First-principles data

HgLaCsTe₃ (space group Cmcm) was studied in r2SCAN+rVV10, where its energy separation ΔE to the next valence band equals 0.07 eV.

ZnPbBr₄ (space group I4₁/amd) was studied in r2SCAN+rVV10, where its energy separation ΔE to the next valence band equals 0.00 eV.

PON₃F₂ (space group P-1) was studied in r2SCAN+rVV10, where its energy separation ΔE to the next valence band equals 0.01 eV.

Sr₂CaP₂O₈ (space group R-3m) was studied in DFT-r2SCAN, where its energy separation ΔE to the next valence band equals 0.00 eV.

Within DFT-r2SCAN, ZnAs₂O₄ (space group P4₂/mbc) is found to have an energy separation ΔE to the next valence band of 0.00 eV.

AlCuIBr₃ (space group P1) was studied in r2SCAN+rVV10, where its energy separation ΔE to the next valence band equals 0.00 eV.

LaSeF (space group P6₃/mmc) was studied in r2SCAN+rVV10, where its energy separation ΔE to the next valence band equals 0.00 eV.

C6H8O4Zn (space group P2/c) was studied in r2SCAN+rVV10, where its energy separation ΔE to the next valence band equals 0.00 eV.

Within r2SCAN+rVV10, C₆H₅AsN₂S₂ (space group P-1) is found to have an energy separation ΔE to the next valence band of 0.16 eV.

Within r2SCAN+rVV10, C10H16Cl2N4O3 (space group P-1) is found to have an energy separation ΔE to the next valence band of 0.14 eV.

Within DFT-r2SCAN, YAsP₄ (space group P2₁/m) is found to have an energy separation ΔE to the next valence band of 0.11 eV.

β-SnB₄O₇ was studied in DFT-r2SCAN, where its energy separation ΔE to the next valence band equals 0.16 eV.